Within r²SCAN, an O atom (bonded to 4 In and 1 Zn; to 4 In without the defect; 2.81 Å from the defect) at an O vacancy holding one H (charge -1; as H on metal; the missing O was bonded to 1 In and 2 Zn; nearest metals Zn at 1.9 Å, In at 2.4 Å, Zn at 2.8 Å, Ga at 3.2 Å and Ga at 3.4 Å) in amorphous InGaZnO4 with a low mass density of 5.24 g cm⁻³ (remark: such values missed their lab check; a learned potential made the glass; metals trap two of the electrons, and in HSE06 such forms are almost never as stable as charge +1) is found to have a NQCC C_Q for ¹⁷O of 1.18 MHz and a quadrupolar asymmetry of 0.34.